We ran r²SCAN on B19 WIr and found that its work of adhesion to MgO(001) (r2SCAN) is 0.48 J/m^2, its r2SCAN interfacial energy with MgO(001) is 3.30 J/m^2 and its r2SCAN wetting ratio Wa/Wc on MgO(001) substrates is 0.09.
We ran r²SCAN on Co₄GeB (#62) and found that its work of adhesion to MgO(001) (r2SCAN) is 0.76 J/m^2, its r2SCAN interfacial energy with MgO(001) is 1.84 J/m^2 and its r2SCAN wetting ratio Wa/Wc on MgO(001) substrates is 0.25.
We ran r²SCAN on ScTe₄ (#124) and found that its work of adhesion to MgO(001) (r2SCAN) is 0.08 J/m^2.
We ran r²SCAN on YRh₂Si (#194) and found that its work of adhesion to MgO(001) (r2SCAN) is 0.54 J/m^2 and its r2SCAN wetting ratio Wa/Wc on MgO(001) substrates is 0.15.